Formula	Symmetry	Theory	γ_surf [J m⁻²]
(100) Hg3Se2Cl2 surface	I2_13, no. 199	r2SCAN+rVV10	0.41
(113) Pt9In2Bi surface	P4/mmm, no. 123	DFT (r2SCAN)	1.32